Computed values

SevenNet-0 (machine-learned potential) run on Co3CuIn2 (P3m1) finished: energy of formation = 0.30 eV/atom